First-principles data

Task: estimate the PBEsol result for AlCr (space group Pm$\bar{3}$m) (remark: not the ground state; without LO-TO splitting).
Answer: highest Γ-point phonon frequency 332 cm⁻¹

Q: What does HSE06 give for Cd$_3$HgSe$_7$Zn$_3$ (space group R3m) (lattice fixed to that of Cd$_3$HgZn$_3$S$_7$)?
A: The calculated smallest direct gap is 1.321 eV.